H⁺ bound to O at the 180° (010) domain wall in orthorhombic Pca2_1 Hf0.5Zr0.5O2, with the tetragonal pattern kept and the polar layers in register, cations ordered in planes that alternate along c, charge +1, defect at (0.25, 0.75, 0.25) of the non-polar parent's cell, 3-fold O site, one defect per 53 Å² of wall; LDA on r2SCAN+rVV10 geometries (remark: not checked against measurements; the proton changes its anion as the wall passes; a lower form on the path isn't counted; uncorrected for its images' field, which can attract the wall); E_bind (defect–wall, positive when attractive) -0.003 eV